Within GGA-PBE, TiHfO4 (space group Cmmm) (remark: doubtful) is found to have a calculated minimum direct band gap of 2.156 eV. Within GGA-PBEsol, K2PtC2 (space group P-3m1) (-1% biaxial strain in the (0001) plane) (remark: doubtful: the differences between the cells may be largely numerical noise or rounding) is found to have an average electron effective mass of 0.24 m0.